1. CaAuGa6 in P4/mmm: DFT (LDA) (remark: doubtful: the k-mesh, or the interpolation on it, may be too coarse) density of states N(E) averaged over approximately E_F ± 0.2 eV 0.301 states/eV per atom
2. Cs2ZnCl3F2 in Amm2, +1% axial strain in the [010] direction: revTPSS density of states N(E) averaged over approximately E_F ± 0.2 eV 1.121 states/eV per atom
3. tungsten iron boride (W2FeB2) in P4/mbm: DFT-PBEsol density of states N(E) averaged over approximately E_F ± 0.2 eV 0.501 states/eV per atom, spin polarization around the Fermi energy -43.47 %, maximum site-projected spin moment 1.512 μB
4. Hf2Mn3Ga in R-3m, at 10 GPa: DFT-r2SCAN density of states N(E) averaged over approximately E_F ± 0.2 eV 0.747 states/eV per atom
5. magnesium cadmium mercury telluride (MgCd2Hg2Te5) in C2/m: DFT-r2SCAN density of states N(E) averaged over approximately E_F ± 0.2 eV 0.412 states/eV per atom
6. Ru-Rh-Co-Al compound RuRhCo2Al4 in I4/mmm, +0.75% isotropic strain within the (001) plane: DFT-PBEsol density of states N(E) averaged over approximately E_F ± 0.2 eV 0.292 states/eV per atom, strain-induced change in total energy 1.704 meV atom⁻¹, average in-plane stress (tensile positive) 2.896 GPa
7. Lu-Ni-Ga-Al compound LuNi4Ga2Al in R-3m, +1% isotropic strain within the (10-10) plane: HISS+SOC density of states N(E) averaged over approximately E_F ± 0.2 eV 0.333 states/eV per atom
8. Ir-Pt compound Ir3Pt5 in P4/mmm: r²SCAN-L (remark: doubtful) density of states N(E) averaged over approximately E_F ± 0.2 eV 1.690 states/eV per atom
9. hafnium titanium nitride (Hf2Ti2N) in Cmmm: DFT-r2SCAN density of states N(E) averaged over approximately E_F ± 0.2 eV 0.569 states/eV per atom, G_Hill 48.35 GPa, Young's modulus (Voigt–Reuss–Hill average) 131.2 GPa, ν (Hill average) 0.356, speed of sound (longitudinal, polycrystalline) 4.813 km s⁻¹, transverse acoustic velocity v_T in polycrystalline form 2.273 km s⁻¹
10. PuS (plutonium monosulphide) in P63/mmc, initial structure: wurtzite: DFT (LDA) density of states N(E) averaged over approximately E_F ± 0.2 eV 3.279 states/eV per atom, ⟨v_F⟩ 0.729 10⁵ m/s, spin polarization around the Fermi energy 89.41 %, maximum site-projected spin moment 5.350 μB
11. magnesium cobalt copper boride (MgCoCu2B) in P4/mmm: MGGAC density of states N(E) averaged over approximately E_F ± 0.2 eV 0.521 states/eV per atom
12. Zr3S4Te2 in P3m1, at a pressure of 6 GPa: vdW-DF2 density of states N(E) averaged over approximately E_F ± 0.2 eV 0.267 states/eV per atom